r2SCAN+D3(BJ)-ATM run on (100)-oriented Zr₂PdH₂ surface (I4/mmm), 9.5 Å thick layer finished: density of states within about 0.2 eV of the Fermi energy = 0.674 states/eV per atom
r2SCAN+rVV10 run on Lu2Si2O7 (P21/m), neutral O vacancy (site 3 of 5), 44-atom cell, from the pure elements finished: energy of formation = 6.0 eV
LDA run on Mn₃FeB₃C (Pm) (remark: doubtful: it includes the strain energy of another functional's geometry) finished: excess enthalpy over a mechanical mixture of Pm Mn₃FeB₄ and Pm Mn₃FeC₄ = 39.29 meV per atom
PBEsol run on GeSi₁₂C (R3m), Ga on the Ge site (GaGe), substitution level 1/4 finished: density of states within about 0.4 eV of the Fermi energy = 0.096 states/eV per atom
LDA run on (100)-oriented SrSbO₂Cl surface (Cmcm), 11.3 Å thick layer finished: γ_surf = 1.1 J/m^2
PBEsol run on (100)-oriented Pt₃In surface (I4/mmm), 4.1 Å thick layer finished: density of states within about 0.2 eV of the Fermi energy = 0.987 states/eV per atom
PET-OMat-S (machine-learned potential) run on Mn₂FeGa (Fm-3m), neutral vacant Ga site (VGa), vs. pure elements, 32 atoms/cell finished: energy of formation = 2.2 eV
r2SCAN run on BaPd3Ge (Imma), Ag substituting for Pd (site 2 of 2), 1 in 18 finished: lattice parameter a = 5.797 Å, length of lattice vector b = 9.449 Å, c lattice constant = 8.027 Å, mean distance between the dopant and its 6 nearest neighbours = 2.758 Å, ΔV/V (per-atom volumes) = 0.897 %